Computed values

Q: What does HSE06 give for fluorite calcium difluoride (wavelength: 589)?
A: The real part of the complex refractive index at 589 nm from HSE06 bands is 1.45 and the double refraction at 589 nm calculated from HSE06 hybrid-functional bands is 0.000.